Simulation summary

amorphous HfO2 with a surface OH density of 6.7 nm⁻², Si atom (in Cl5Si2; bonded to 2 Cl and Si, and to O of the surface) of reacted Si2Cl6 (split into Cl5Si2 (on O) and Cl (with no bond to the surface)), at a coverage of 0.84/nm²
functional: PBEsol ΔSCF on r2SCAN+rVV10 geometries
remark: not checked against measurements; one small patch, and a learned potential made the glass; other products may be lower
Si 2p3/2 core-level shift with respect to Si bound to 3 Cl and another Si in gaseous Si2Cl6: -2.32 eV

the reaction CH3CHCH2* → CH3CHCH* + H* on Rh(111)
functional: rev-vdW-DF2
remark: this method missed its lab check
activation energy from the adsorbed reactant: 0.44 eV
transition-state energy referenced to the vapor-phase reactant: -0.84 eV

Ni_Si substitutional defect at the Σ11 (113) symmetric [1-10]-tilt grain boundary in fluorite CoSi2, replacing Si at the most compressed boundary site, coverage of one solute atom per 0.94 nm²
functional: r²SCAN
remark: not checked against measurements
segregation energy from substitutional solution in the CoSi2 bulk (negative when the solute is bound): -1.45 eV

AuCu3-type ScGa3, r2SCAN-relaxed structure
functional: HSE
resistivity–mean free path product, constant-λ approximation: 9.30 ×10⁻¹⁶ Ω m²